Calculated properties

Within optB88-vdW//rev-vdW-DF2, the dissociation of adsorbed Si<sub>2</sub>H<sub>6</sub> into adsorbed SiH<sub>3</sub>SiH<sub>2</sub> and H on F-covered, Si-terminated tetragonal WSi<sub>2</sub>(112) (16.9 F nm⁻²) (1.24 nm² cell) (remark: not checked against measurements; the surface itself rearranges; the layer rearranges into a lower form than its reference; the layer has a lower arrangement that the search missed; may include a further rebuilding of the surface) is found to have a ΔE<sub>r</sub> (each adsorbed species calculated separately) of 0.47 eV.
Within DD-PBE0 on HSE06 geometries, a complex of a substitutional Ti impurity at the Al site and a substitutional Zr impurity at the Al site in w-AlN (charge +1, spin 1/2, about Cs symmetry, nucleus: Zr with 5 N at 2.03 to 2.87 Å, part of the defect, 3.12 Å from the atom with the most spin) (remark: hardly checked against measurements for such a metal; the isotropic part is numerically unsure by about 3 MHz; the isotropic part lacks core polarization) is found to have an isotropic ⁹¹Zr HFCC of 10.1 MHz.
The ligand transfer F* + BBr3 → Br* + BFBr2, which hands Br to a top Al atom (originally bonded to 6 F) on 6-coordinate surface site on α-AlF<sub>3</sub>(01-12) (1.92 nm² cell) was studied in HSE06-D3(BJ)//r²SCAN+rVV10 (remark: r2SCAN+rVV10 missed its lab check on barriers; a more strongly bound state lies off this path), where its overall activation barrier including product desorption (maximum energy increase from any state to a subsequent one) equals 1.00 eV.
A complex of a substitutional Si impurity at the Hf site and an O vacancy in monoclinic HfO<sub>2</sub> in P2<sub>1</sub>/c (on the O site with 3 Hf neighbours at a mean 2.08 Å, net spin 1 μB at charge +1 and 0 μB at charge 0, in a metastable form at charge +1) was studied in HISS (remark: one charge is never the lowest (negative U); the host also self-traps holes; such barriers missed their lab check, and real ones can be far lower), where its classical barrier to hole trapping by the defect in charge state 0, from configuration-coordinate curves equals 1.23 eV and its Marcus-theory energy barrier to hole capture, initial charge 0 equals 0.92 eV.
Within RPBE + harmonic transition-state theory on rescaled r²SCAN geometries and vibrations, one additional N atom incorporated in an amorphous W<sub>64</sub>B<sub>20</sub>N<sub>16</sub> matrix (mean over cells, no tunneling) (remark: not checked against measurements; a site's energy may be too low, if the glass itself settled; a most stable site has a host atom moved to another place, and a lower one may have been missed; a cell of the glass isn't fully settled; the settled glass's own saddles weren't calculated, which makes the barrier unsure; exchange with the host's own atoms wasn't searched, and may be easier; for H in metallic glasses such barriers are mostly above the measured ones; a learned potential made the glass; may be off by several orders of magnitude) is found to have a log10 of the diffusion coefficient in m²/s at 25 °C of -45.7, a log10 of the diffusion coefficient in m²/s at 100 °C of -37.8 and a log10 of the diffusion coefficient in m²/s at 400 °C of -24.0.
The etch step (*O)SiF3 + HF(g) + HF(g) → *OH + HF(g) + SiF4(g) (HF breaking the last Si-O back bond, with a second HF as the proton's relay; once the site has reacted with 2 HF; the site also has a dative bond to *NH2) on amorphous Si<sub>2</sub>N<sub>2</sub>O surface bearing 1.7 NH<sub>2</sub> groups, 3.4 OH groups and 3.4 NH groups per square nanometer (at the Si that starts bonded to F at 1.64, F at 1.64, F at 1.67, N at 1.75 and O at 1.77 Å, whose 1.77 Å bond breaks, 1.18 nm² cell) was studied in r²SCAN+rVV10 (remark: not checked against measurements; a proton is already shared or passed in the adsorbed state; one patch of a glass that a learned potential made; one site of one small amorphous model; other bonds change too; the reference surface relaxed to a lower form; the surface is metastable, as it has a lower form), where its co-adsorption energy of the two reactant molecules (negative if bound) equals -1.47 eV.
Within r²SCAN molecular dynamics, a PKA on the Ga sublattice of GaN in P6<sub>3</sub>mc (wurtzite structure, bonded to 4 N, 192-atom cell at 0 K, kicked about 3° off [0001], 3° from pointing at a bonded neighbour, on a line that passes 0.1 Å from the N atom 1.9 Å ahead, one trajectory after a recoil of 42.8 eV) is found to have a PKA displacement at t = 651.46 fs of 0.28 Å.
Within r2SCAN, diffusion of magnesium along the Σ3 (112)[1-10] symmetrical tilt grain boundary in body-centered cubic molybdenum (remark: this method missed its lab check) is found to have an energy barrier for migration along [1-10] of the pair formed by Mg on a Mo site and a Mo vacancy of 1.51 eV and an energy barrier for migration along [11-1] of the pair formed by Mg on a Mo site and a Mo vacancy of 1.33 eV.
Within r²SCAN on r²SCAN+rVV10 geometries, a C atom (bonded to 3 H and Pt; C-Pt 2.12 Å; one of 2 alike) of intact adsorbed Pt(MeCp)Me3 on unpassivated silicon (100) in the p(2×2) tilted-dimer structure (coverage 0.85 per nm²) (remark: partly dissociated, with a bond stretched by over 18%; at best metastable, as a reacted form is lower) is found to have an atoms-in-molecules (AIM) charge on C in the ground state of -0.23 e, a q<sub>Bader</sub>(C) with the core hole (hole charge included) of -1.11 e, a screening electrons gained by the adsorbate with the core hole (Bader count, which overstates charge transfer) of 0.22 and a range of initial-state C 1s core-level shifts among like atoms (max − min) of 0.36 eV.
Pca2_1 Hf<sub>0.5</sub>Zr<sub>0.5</sub>O<sub>2</sub>:(Ga,Sc) with 3.12% Ga and 3.12% Sc on the cation sublattice and 1.56% charge-compensating V_O on the O sublattice (stress-free, one quasi-random Hf15Zr15GaScO63 cell, single domain, axis 1 the long one and 3 along the polarization as counted from fluorite) was studied in PBEsol (remark: not checked against measurements), where its piezoelectric stress coefficient e<sub>33</sub> equals -1.22 C/m2, its piezoelectric stress coefficient e<sub>31</sub> equals -1.35 C/m2, its piezoelectric stress coefficient e<sub>32</sub> equals -1.42 C/m2, its piezoelectric stress coefficient e<sub>15</sub> equals -0.21 C/m2 and its piezoelectric stress coefficient e<sub>24</sub> equals 0.75 C/m2.
Within HSE06 on r²SCAN geometries, an O atom (bonded to 2 Ga and 1 Zn at 1.81 to 1.99 Å) in a-GaZnO (Ga:Zn = 2:1) (defect-free, quenched sample 5) (remark: such values missed their lab check; a learned potential made the glass) is found to have a ¹⁷O quadrupole coupling C_Q (eQV_zz/h) of 5.44 MHz.
Within r²SCAN+rVV10, polar orthorhombic (Pca21) Hf0.25Zr0.75O2 with Ti on 3.12% of the cation sites (stress-free, one quasi-random Zr24Hf7TiO64 cell) is found to have an average Bader charge per Ti atom of 2.36 e, an average Bader charge per Zr atom of 2.69 e, an average Bader charge per Hf atom of 2.73 e and an average Bader charge per O atom of -1.34 e.
Within r2SCAN, a substitutional Ni impurity at the B site in zinc-blende BAs (in its lowest form at each charge) (remark: not checked against measurements) is found to have a relaxation volume of the defect with charge -1, electron chemical potential at the VBM of 10.2 Å3, a ΔV<sub>rel</sub> (q = -1, E<sub>F</sub> = E<sub>C</sub>) of 11.3 Å3, a minimum dE_f/dε over defect orientations for biaxial tensile strain in the (001) plane, q = -1, E<sub>F</sub> at the VBM of -177 meV/%, a maximum dE_f/dε over defect orientations for biaxial tensile strain in the (001) plane, q = -1, E<sub>F</sub> at the VBM of -118 meV/%, a lowest slope of formation energy vs. tensile strain among defect orientations, uniaxial stress along [110], charge -1, Fermi level at the valence band maximum of -134 meV/% and a formation energy change per unit tensile strain under [110] uniaxial stress, highest value over orientations, q = -1, E<sub>F</sub> at the valence band maximum of -40 meV/%.
A complex of a substitutional F impurity at the O site and a Si-on-Hf antisite in zircon-type HfSiO<sub>4</sub> (charge +2, spin 1/2, about C1 symmetry, nucleus: Si with 4 O at 1.57 to 1.67 Å, 1.67 Å from the atom with the most spin) was studied in r²SCAN on HSE06 geometries, where its Voronoi spin population of the atom equals -0.016 electrons.
gaseous Pd(dmap) (name: (1-dimethylamino-2-propoxo)palladium) was studied in ωB97M-V//ωB97X-D3(BJ) (remark: not checked against measurements), where its adiabatic EA (anion rearranges during geometry optimization) equals 0.76 eV.
Ru(10-11) with one Ru atom 0.3 Å below the surface replaced by H (H sits at the side of the vacancy, whose formation is included) was studied in BEEF-vdW on rescaled rev-vdW-DF2 geometries (remark: the same calculation in rev-vdW-DF2 missed its lab check on pure metals; metastable, as the impurity lies lower away from the site), where its E<sub>sub</sub>(H_Ru), references ½ H<sub>2</sub> gas and solid Ru equals 0.90 eV and its energy change on moving the impurity to this site from an equivalent site 4.4 Å below the surface equals -1.76 eV.